Calculations on a BaAg<sub>2</sub>SiSe<sub>2</sub>Te<sub>2</sub>(110) slab (Fmm2) (3.6 Å thick film) with HISS yield a calculated direct band gap of 2.847 eV. Calculations on a two-dimensional crystal of InSiTe<sub>3</sub> (C2/m) (2-layer slab) with rVV10 yield a calculated direct band gap of 0.582 eV. With PBEsol, we obtain for the (11-20) surface of Sr2AsCl (R-3m) (8.9 Å film) a calculated direct band gap of 1.016 eV. Calculations on a LaTaO<sub>4</sub>(001) slab (I4<sub>1</sub>/a) (11.5 Å thick film) with N12-SX yield a calculated direct band gap of 6.093 eV. Calculations on ZrTiGe<sub>2</sub>O<sub>8</sub> (Cmm2) with PBEsol yield a calculated direct band gap of 1.789 eV. With HISS, we obtain for the (0001) surface of hexagonal LaH3O3 (P63/m) (5.7 Å film) a calculated direct band gap of 6.249 eV. With LDA, we obtain for the (010) surface of Ga2SSeTe (Cm) (3.9 Å film) a calculated direct band gap of 2.120 eV. Calculations on the (010) surface of ScCoP (Pnma) (7.4 Å film) with r²SCAN (remark: doubtful: the gap is so narrow that the bands may be crossed or inverted) yield a calculated direct band gap of 0.110 eV.